Computed values

AlOs in No. 221, Cl at a vacancy of Os near Os on Al's site
functional: PBEsol
remark: not checked against measurements
formation-energy difference from Cl_Al: -0.31 eV